Calculated properties

1. Ni(111) with 1.2 F per nm² on its terrace, etch step *Ni + *F → NiF(g) (the Ni is an adatom, and takes F from the terrace), 0.83 nm² cell: r²SCAN+rVV10 r(Ni-F) at the TS, bond formed 2.43 Å, Ni–F separation at the saddle point (shortest of 3 bonds broken in the reaction) 2.05 Å, length of the longest of 3 scissile Ni-F bonds in the transition-state geometry 2.27 Å, ω_imag at the TS, lower bound on its absolute value 159 cm-1